Computed values

1. Zn7Al2O14H14Br6F4 (P-1): r2SCAN+rVV10 with independent particles and HSE06's gap spread of the onset of absorption between polarisations 2.99 eV, electronic permittivity by independent particles 3.65, limiting solar efficiency of a film 500 nm thick 6.1 %
2. WMo2O6 (P42/mnm): r2SCAN+U with independent particles and r2SCAN+U's gap spread of the onset of absorption between polarisations 0.00 eV, electronic permittivity by independent particles 6.88, absorption coefficient at 589 nm 9.06 per μm, limiting solar efficiency of a film 30 nm thick 10.7 %